Simulation summary

r2SCAN+rVV10 predicts that one H2O molecule in Y2O3 in non-crystalline form (guest stationary in the most stable position of one cell, its centre 2.17 Å from the nearest atom of the empty glass, nearest guest–host pair H–O at 1.32 Å) (remark: a learned potential made the glass; for the intact gas, which may also react with the glass) has a 7th highest harmonic eigenfrequency of the guest with the glass immobilised of 440 cm-1, a 8th highest harmonic eigenfrequency of the guest with the glass immobilised of 350 cm-1 and a 9th highest harmonic eigenfrequency of the guest with the glass immobilised of 290 cm-1.
RPBE + transition-state theory with a kT/h prefactor gives a Si dangling-bond trap with three C back-bonds near the nitridated SiO2/4H-SiC interface on the polar faces (0.7 Å into the 4H-SiC from interface 1, the Si face, (0001), of 4H-SiC against nitrided SiO2, total charge 0, reaction: Si-H + H2O → Si-OH + H2) (remark: one path at one site in one model; not checked against measurements) a log₁₀ of the forward reaction rate (s⁻¹) including zero-point energy at 125 °C of -3.3, a log₁₀ of the forward reaction rate (s⁻¹) including zero-point energy at 400 °C of 3.6, a log10 of the backward rate constant in s⁻¹, including ZPE correction, at 125 °C of -23.7 and a log10 of the backward rate constant in s⁻¹, including ZPE correction, at 400 °C of -8.5.
r2SCAN with half a core hole gives an O atom (neighbours In at 2.07 Å (which has 5 O), In at 2.10 Å (5 O), In at 2.24 Å (6 O), In at 2.33 Å (6 O)) in amorphous indium gallium zinc oxide with an atomic ratio of In:Ga:Zn = 3:1:1 (pristine, quenched model 1, 1 eV broadening, energies calibrated against the measured ZnO peak) (remark: such values missed their lab check; a learned potential made the glass) an O K-edge absorption threshold (taken at a cross-section of 0.25 Mb) of 531.45 eV, an absorption-weighted mean photon energy ⟨E⟩ at the O K edge from 528 to 548 eV of 538.49 eV, an O K-edge NEXAFS peak position (1st of 3) of 533.7 eV, a hν at the 2nd of 3 O K-edge absorption maxima of 537.9 eV and an O K-edge absorption peak energy (3rd of 3 peaks) of 541.2 eV.
r2SCAN+rVV10 predicts that the band of the antisymmetric C-H stretch of CH3 bonded to Ru and Si (2 modes per cell) at the reacting site before the step Cl* + SiMe3* → SiMe3Cl (earlier: SiMe3Cl dissociates at its bond to Cl) on Ru(0001) (clean) (cell covering 1.0 square nanometres) (remark: such values missed their lab check in r2SCAN+rVV10) has a lowest harmonic frequency in the band of 3101 cm-1 and a harmonic frequency ω of the band's highest-frequency mode of 3106 cm-1.
RPBE-D3//r2SCAN+rVV10 predicts that AlF3 adsorbed on α-cristobalite SiO2(101) with 4.9 single silanols per nm² (coverage 0.61 per nm², intact) (remark: the same calculation in r2SCAN+rVV10 missed its lab check; counts from the monomer, though the vapour can be largely dimers) has an adsorption energy, negative when adsorption is favourable of -1.54 eV.
ωB97M-V/SMD//B3LYP-D4 gives the intermediate in the aqueous cleavage of the Si-O bond of Si(CH3)2(OH)-OSiH3 (a cluster model of a low-k organosilicate) by water (3 further explicit waters, in pure water, associative path; at this point: adduct) a Si(central)–O(leaving) Wiberg index of 0.51, an IAO atomic charge at the Si centre of 1.67 e and an IAO-derived partial atomic charge on the O being displaced of -1.05 e.
optB88-vdW//r2SCAN+rVV10 predicts that the reaction AlCl3 → AlCl2* + Cl* at a full inhibitor layer of aniline (bound by aniline → C6H6N* + ½ H2; 2.0 per nm²) on bare W(110) (1.48 nm² cell) (remark: not checked against measurements) has a TS energy relative to separated reactants of -2.28 eV, a transition-state energy relative to the adsorbed state of 0.22 eV and a reaction energy with the products still adsorbed, referenced to the separated reactants of -2.61 eV.
DD-PBE0 on HSE06 geometries gives Si_i in beta-silicon nitride (charge +3, spin 1/2, about Cs symmetry, nucleus: N with 3 Si at 1.74 to 1.76 Å, 1.74 Å from the atom with the most spin) an isotropic ¹⁴N hfcc of 10.5 MHz, a ¹⁴N dipolar HFCC A_dip (A∥ = A_iso + 2A_dip) of 8.27 MHz, a ¹⁴N quadrupole coupling constant e²qQ/h of -1.71 MHz and an integrated spin magnetization in the atom's Voronoi volume of 0.143 electrons.